shorted capacitor of wurtzite Al0.67Sc0.33N (0001) on Ti-ended TiN(111) and under Al(111), 8 cation planes thick, ordered alloy with zigzag chains of the rarer cation, rock-salt TiN and fcc Al strained to fit the film, abrupt single-domain model by LDA on r2SCAN+rVV10 geometries (remark: not checked against measurements; the bottom electrode is strained by up to 5.6%; an electrode reconstructed; such voltages were far off in lab checks, mostly with the wrong sign) => V_built-in (top-electrode minus bottom-electrode electron barrier, zero electric displacement) -0.15 V